## rhodium zinc tin silicide (Rh$_{4}$Zn$_{2}$SnSi) (P4/mmm)
r2SCAN results
permittivity at 633 nm (ε1): 0.81
permittivity at 633 nm (ε2): 15

## La2Ni4Sb3As (P-4m2)
r2SCAN results
permittivity at 633 nm (ε1): 2.2
permittivity at 633 nm (ε2): 17

## Pt3Ga (I4/mcm)
r2SCAN results
permittivity at 633 nm (ε1): 11
permittivity at 633 nm (ε2): 35

## Sc-Ti-Ni compound Sc$_{2}$TiNi$_{3}$ (Immm)
r2SCAN results
permittivity at 633 nm (ε1): 0.07
permittivity at 633 nm (ε2): 18

## Pd$_{2}$GeSi (Pmc2$_{1}$)
r2SCAN results
permittivity at 633 nm (ε1): 3.8
permittivity at 633 nm (ε2): 20

## SrLa3Ir8 (R3m)
r2SCAN results
permittivity at 633 nm (ε1): -13
permittivity at 633 nm (ε2): 35

## Pd-Au-In compound Pd$_{2}$Au$_{3}$In (Fddd)
r2SCAN results
permittivity at 633 nm (ε1): -7.3
permittivity at 633 nm (ε2): 10

## Sc-Mg-Ru-Ga compound ScMgRu$_{4}$Ga$_{2}$ (P4/mmm)
r2SCAN results
permittivity at 633 nm (ε1): -2.4
permittivity at 633 nm (ε2): 7.3

## Ac2Ni2Se (R-3m)
r2SCAN+rVV10 results
permittivity at 633 nm (ε1): 1.6
permittivity at 633 nm (ε2): 11

## Mg3IrCu2In3 (P-62m)
r2SCAN results
permittivity at 633 nm (ε1): -15
permittivity at 633 nm (ε2): 24

## Sc-Co-Cu-Ga compound ScCoCuGa (F$\bar{4}$3m)
r2SCAN results
permittivity at 633 nm (ε1): 1.0
permittivity at 633 nm (ε2): 15

## Ba2Au2In3 (C2/m)
r2SCAN results
permittivity at 633 nm (ε1): -9.6
permittivity at 633 nm (ε2): 17

## Sc5Mg2Cu2In (P4/mbm)
r2SCAN results
permittivity at 633 nm (ε1): -1.2
permittivity at 633 nm (ε2): 16

## Sc-Hf-Pd compound Sc$_{5}$HfPd$_{6}$ (Immm)
r2SCAN results
permittivity at 633 nm (ε1): -5.0
permittivity at 633 nm (ε2): 5.8

## Li-Hf-Au compound LiHfAu (P4/nmm)
r2SCAN results
permittivity at 633 nm (ε1): 3.9
permittivity at 633 nm (ε2): 22

## Ba-Pd-Pt-Ga compound BaPdPt$_{2}$Ga$_{4}$ (R$\bar{3}$m)
r2SCAN results
permittivity at 633 nm (ε1): -10
permittivity at 633 nm (ε2): 15

## V-Ir-Al compound V$_{2}$IrAl (F$\bar{4}$3m)
r2SCAN results
permittivity at 633 nm (ε1): 23
permittivity at 633 nm (ε2): 21

## Y2IrPtAl4 (Amm2)
r2SCAN results
permittivity at 633 nm (ε1): -2.1
permittivity at 633 nm (ε2): 22

## Pd-Pt-Cu-Al compound PdPtCuAl (Pmmm)
r2SCAN results
permittivity at 633 nm (ε1): -5.6
permittivity at 633 nm (ε2): 22

## Cu-Ag compound Cu$_{3}$Ag (P4/nmm)
r2SCAN results
permittivity at 633 nm (ε1): -12
permittivity at 633 nm (ε2): 6.7

## Cu$_{4}$La$_{3}$P$_{4}$F$_{2}$ (I4/mmm)
r2SCAN results
permittivity at 633 nm (ε1): 11
permittivity at 633 nm (ε2): 15

## BaAgZn2 (Pmmn)
r2SCAN results
permittivity at 633 nm (ε1): -6.8
permittivity at 633 nm (ε2): 11

## Ca2Pt4Ga3Bi (P-4m2)
r2SCAN results
permittivity at 633 nm (ε1): -11
permittivity at 633 nm (ε2): 20

## V-W-Ru compound V$_{5}$WRu$_{4}$ (P4/mmm)
r2SCAN results
permittivity at 633 nm (ε1): 5.7
permittivity at 633 nm (ε2): 34

## iron molybdenum silicide (Fe$_{2}$MoSi) (P4/mmm)
r2SCAN results
permittivity at 633 nm (ε1): 2.7
permittivity at 633 nm (ε2): 29

## calcium nickel rhodium arsenide (Ca$_{3}$Ni$_{2}$Rh$_{2}$As$_{4}$) (P$\bar{3}$m1)
r2SCAN results
permittivity at 633 nm (ε1): 3.4
permittivity at 633 nm (ε2): 12

## Mg3Rh2Au (P4/mmm)
r2SCAN results
permittivity at 633 nm (ε1): -12
permittivity at 633 nm (ε2): 17

## CrB-type RuTh
r2SCAN results
permittivity at 633 nm (ε1): 1.9
permittivity at 633 nm (ε2): 27

## Ba-In-Ga-Sn compound Ba$_{2}$InGa$_{3}$Sn$_{4}$ (P$\bar{4}$m2)
r2SCAN results
permittivity at 633 nm (ε1): 3.7
permittivity at 633 nm (ε2): 26

## barium platinum silver antimonide (Ba$_{2}$Pt$_{3}$AgSb$_{4}$) (P$\bar{4}$m2)
r2SCAN+rVV10 results
permittivity at 633 nm (ε1): -0.52
permittivity at 633 nm (ε2): 8.9

## Ca-Cu-Sn compound Ca$_{3}$Cu$_{4}$Sn$_{4}$ (C2/m)
r2SCAN results
permittivity at 633 nm (ε1): -4.2
permittivity at 633 nm (ε2): 14

## clathrate-II Na$_{2}$CsGe$_{17}$
r2SCAN results
permittivity at 633 nm (ε1): 13
permittivity at 633 nm (ε2): 2.8